First-principles data

InRbBr3 (space group P-3, no. 147) by r2SCAN+rVV10 → rubidium 4p occupation number per atom 6.0, barycentre of the filled part of the Rb 4p band referenced to the valence band edge Ev -9.45 eV, indium 5s occupation number per atom 1.1, barycentre of the filled part of the In 5s band referenced to the valence band edge Ev -4.53 eV, indium 5p occupation number per atom 1.5, bromine 4p occupation number per atom 5.5
Ga2Au4ScCa (space group R-3m, no. 166) by DFT-r2SCAN → gallium 4p occupation number per atom 2.7, DOS-weighted average of E − EF over occupied Ga 4p states -3.34 eV
Sn3Ni2Mg3 (space group Cmcm, no. 63) by DFT-r2SCAN → nickel 3d occupation number per atom 9.0, DOS-weighted average of E − EF over occupied Ni 3d states -1.96 eV, tin 5s occupation number per atom 1.6, DOS-weighted average of E − EF over occupied Sn 5s states -7.76 eV, tin 5p occupation number per atom 3.5, DOS-weighted average of E − EF over occupied Sn 5p states -3.18 eV
SnTl2As2O6 (space group P-3m1, no. 164) by r2SCAN+rVV10 → oxygen 2p occupation number per atom 4.9, barycentre of the filled part of the O 2p band referenced to the valence band edge Ev -3.21 eV
Ga3PdY3Si2 (space group P-62m, no. 189) by DFT-r2SCAN → yttrium 4d occupation number per atom 2.2, DOS-weighted average of E − EF over occupied Y 4d states -2.81 eV, palladium 4d occupation number per atom 9.2, DOS-weighted average of E − EF over occupied Pd 4d states -3.99 eV, gallium 4s occupation number per atom 1.1, DOS-weighted average of E − EF over occupied Ga 4s states -7.06 eV
RhMg5Y (space group Cmcm, no. 63) by DFT-r2SCAN → yttrium 4d occupation number per atom 2.4, DOS-weighted average of E − EF over occupied Y 4d states -1.90 eV, rhodium 4d occupation number per atom 8.8, DOS-weighted average of E − EF over occupied Rh 4d states -2.29 eV
InPt5 (space group Cmmm, no. 65) by DFT-r2SCAN → platinum 5d occupation number per atom 9.0, DOS-weighted average of E − EF over occupied Pt 5d states -3.26 eV, indium 5s occupation number per atom 1.1, DOS-weighted average of E − EF over occupied In 5s states -7.16 eV, indium 5p occupation number per atom 2.1, DOS-weighted average of E − EF over occupied In 5p states -4.84 eV
RuV2Hf2 (space group I4/mmm, no. 139) by DFT-r2SCAN → hafnium 5d occupation number per atom 3.0, DOS-weighted average of E − EF over occupied Hf 5d states -2.31 eV, vanadium 3d occupation number per atom 3.9, DOS-weighted average of E − EF over occupied V 3d states -1.57 eV, ruthenium 4d occupation number per atom 7.4, DOS-weighted average of E − EF over occupied Ru 4d states -2.71 eV
InFeO (space group P4/mmm, no. 123) by r2SCAN+rVV10 → oxygen 2p occupation number per atom 5.1, DOS-weighted average of E − EF over occupied O 2p states -5.41 eV
Sn3PbTe4 (space group Pm-3m, no. 221) by r2SCAN+rVV10 → tellurium 5s occupation number per atom 1.8, barycentre of the filled part of the Te 5s band referenced to the valence band edge Ev -11.77 eV, tellurium 5p occupation number per atom 4.3, barycentre of the filled part of the Te 5p band referenced to the valence band edge Ev -3.21 eV
PaK2RbF8 (space group I-4m2, no. 119) by DFT-r2SCAN → protactinium 5f occupation number per atom 1.3, barycentre of the filled part of the Pa 5f band referenced to the valence band edge Ev -1.39 eV, fluorine 2p occupation number per atom 5.5, barycentre of the filled part of the F 2p band referenced to the valence band edge Ev -1.18 eV
Gd6Ni2Sn (space group Immm) by DFT-r2SCAN → gadolinium 5d occupation number per atom 2.2, DOS-weighted average of E − EF over occupied Gd 5d states -1.63 eV, gadolinium 4f occupation number per atom 7.0, DOS-weighted average of E − EF over occupied Gd 4f states -5.48 eV, nickel 3d occupation number per atom 8.8, DOS-weighted average of E − EF over occupied Ni 3d states -2.00 eV
half-Heusler BiPdY by DFT-r2SCAN → yttrium 4d occupation number per atom 2.0, barycentre of the filled part of the Y 4d band referenced to the valence band edge Ev -2.83 eV, palladium 4d occupation number per atom 9.3, barycentre of the filled part of the Pd 4d band referenced to the valence band edge Ev -3.80 eV, bismuth 6s occupation number per atom 1.6, barycentre of the filled part of the Bi 6s band referenced to the valence band edge Ev -11.63 eV
PbMn2SnO8 (space group Cmmm) by r2SCAN+U → tin 5s occupation number per atom 0.6, barycentre of the filled part of the Sn 5s band referenced to the valence band edge Ev -6.89 eV, tin 5p occupation number per atom 0.8, barycentre of the filled part of the Sn 5p band referenced to the valence band edge Ev -4.32 eV, oxygen 2p occupation number per atom 4.9, barycentre of the filled part of the O 2p band referenced to the valence band edge Ev -2.74 eV
elpasolite GaKRb2F6 by DFT-r2SCAN → rubidium 4p occupation number per atom 6.0, barycentre of the filled part of the Rb 4p band referenced to the valence band edge Ev -7.02 eV, potassium 3p occupation number per atom 6.0, barycentre of the filled part of the K 3p band referenced to the valence band edge Ev -9.03 eV, gallium 4s occupation number per atom 0.4, barycentre of the filled part of the Ga 4s band referenced to the valence band edge Ev -4.15 eV
Sn2Au4MgLa (space group R-3m, no. 166) by DFT-r2SCAN → lanthanum 5d occupation number per atom 2.3, DOS-weighted average of E − EF over occupied La 5d states -2.65 eV, lanthanum 4f occupation number per atom 0.2, DOS-weighted average of E − EF over occupied La 4f states -2.13 eV, gold 5d occupation number per atom 9.7, DOS-weighted average of E − EF over occupied Au 5d states -4.98 eV
PdCu5Ga2 (space group Pbam) by DFT-r2SCAN → gallium 4p occupation number per atom 2.6, DOS-weighted average of E − EF over occupied Ga 4p states -4.17 eV
V2CaTeO8 (space group C2/m, no. 12) by DFT-r2SCAN → vanadium 3d occupation number per atom 3.0, barycentre of the filled part of the V 3d band referenced to the valence band edge Ev -4.16 eV, tellurium 5s occupation number per atom 1.6, barycentre of the filled part of the Te 5s band referenced to the valence band edge Ev -8.41 eV, tellurium 5p occupation number per atom 1.5, barycentre of the filled part of the Te 5p band referenced to the valence band edge Ev -6.18 eV
β-Si3N4 (space group P6_3/m, no. 176) by DFT-r2SCAN → silicon 3p occupation number per atom 1.1, barycentre of the filled part of the Si 3p band referenced to the valence band edge Ev -5.44 eV, nitrogen 2p occupation number per atom 4.6, barycentre of the filled part of the N 2p band referenced to the valence band edge Ev -4.13 eV
SnGa2Zr5 (space group I4/mcm, no. 140) by DFT-r2SCAN → zirconium 4d occupation number per atom 3.0, DOS-weighted average of E − EF over occupied Zr 4d states -1.56 eV, gallium 4s occupation number per atom 1.1, DOS-weighted average of E − EF over occupied Ga 4s states -6.58 eV, gallium 4p occupation number per atom 2.5, DOS-weighted average of E − EF over occupied Ga 4p states -2.13 eV
WPd6Cu (space group P4/mmm) by DFT-r2SCAN → tungsten 5d occupation number per atom 4.6, DOS-weighted average of E − EF over occupied W 5d states -3.44 eV, palladium 4d occupation number per atom 9.3, DOS-weighted average of E − EF over occupied Pd 4d states -3.10 eV, copper 3d occupation number per atom 9.8, DOS-weighted average of E − EF over occupied Cu 3d states -1.88 eV
Fe4SrO8 (space group P-1, no. 2) by r2SCAN+U → iron 3d occupation number per atom 5.6, barycentre of the filled part of the Fe 3d band referenced to the valence band edge Ev -6.15 eV, oxygen 2p occupation number per atom 5.1, barycentre of the filled part of the O 2p band referenced to the valence band edge Ev -3.24 eV
Y2SbTe (space group R3m) by r2SCAN+rVV10 → yttrium 4d occupation number per atom 2.1, antimony 5s occupation number per atom 1.5, DOS-weighted average of E − EF over occupied Sb 5s states -9.77 eV, antimony 5p occupation number per atom 3.9, DOS-weighted average of E − EF over occupied Sb 5p states -2.86 eV, tellurium 5s occupation number per atom 1.7
TiTeSe (space group C2/m, no. 12) by r2SCAN+rVV10 → selenium 4p occupation number per atom 4.5, DOS-weighted average of E − EF over occupied Se 4p states -3.37 eV
Ni4La3Ge2Si2 (space group Immm, no. 71) by DFT-r2SCAN → germanium 4s occupation number per atom 1.4, DOS-weighted average of E − EF over occupied Ge 4s states -8.42 eV, germanium 4p occupation number per atom 3.1, DOS-weighted average of E − EF over occupied Ge 4p states -2.35 eV, silicon 3p occupation number per atom 3.1, DOS-weighted average of E − EF over occupied Si 3p states -3.19 eV
LaRhS3 (space group Pnma) by DFT-r2SCAN → lanthanum 5d occupation number per atom 1.8, lanthanum 4f occupation number per atom 0.2, barycentre of the filled part of the La 4f band referenced to the valence band edge Ev -2.17 eV, rhodium 4d occupation number per atom 7.8, barycentre of the filled part of the Rh 4d band referenced to the valence band edge Ev -2.71 eV, sulfur 3p occupation number per atom 4.5
Ga2Y3Si2 (space group C2/m, no. 12) by DFT-r2SCAN → silicon 3p occupation number per atom 3.0, DOS-weighted average of E − EF over occupied Si 3p states -2.76 eV
InCs2SbI6 (space group R-3, no. 148) by r2SCAN+rVV10 → cesium 5p occupation number per atom 6.0, DOS-weighted average of E − EF over occupied Cs 5p states -9.76 eV, indium 5s occupation number per atom 1.7, DOS-weighted average of E − EF over occupied In 5s states -4.52 eV, indium 5p occupation number per atom 1.3, antimony 5s occupation number per atom 1.9
Zn2SrN2 (space group P-3m1, no. 164) by DFT-r2SCAN → zinc 3d occupation number per atom 10, barycentre of the filled part of the Zn 3d band referenced to the valence band edge Ev -6.36 eV, nitrogen 2p occupation number per atom 4.8, barycentre of the filled part of the N 2p band referenced to the valence band edge Ev -2.41 eV
Sn3GaTi5 (space group P6_3/mcm, no. 193) by DFT-r2SCAN → titanium 3d occupation number per atom 3.0, DOS-weighted average of E − EF over occupied Ti 3d states -1.40 eV, gallium 4s occupation number per atom 1.2, DOS-weighted average of E − EF over occupied Ga 4s states -6.71 eV, gallium 4p occupation number per atom 2.3, DOS-weighted average of E − EF over occupied Ga 4p states -3.22 eV
GaIn12Mg6 (space group R-3, no. 148) by DFT-r2SCAN → indium 5s occupation number per atom 1.4, DOS-weighted average of E − EF over occupied In 5s states -4.91 eV, indium 5p occupation number per atom 2.2, DOS-weighted average of E − EF over occupied In 5p states -3.22 eV, gallium 4s occupation number per atom 1.5, DOS-weighted average of E − EF over occupied Ga 4s states -5.73 eV
Ag3IO6 (space group C2/m) by DFT-r2SCAN → silver 4d occupation number per atom 9.6, barycentre of the filled part of the Ag 4d band referenced to the valence band edge Ev -2.44 eV, iodine 5p occupation number per atom 1.5, barycentre of the filled part of the I 5p band referenced to the valence band edge Ev -7.02 eV, oxygen 2p occupation number per atom 4.9, barycentre of the filled part of the O 2p band referenced to the valence band edge Ev -3.41 eV